First-principles data

PET-MAD-S 1.6 (machine-learned potential) run on calcium mercury germanide CaHgGe (P6_3mc) (remark: without LO-TO splitting) finished: highest phonon wavenumber at q = 0 (without LO–TO splitting) = 211 cm^-1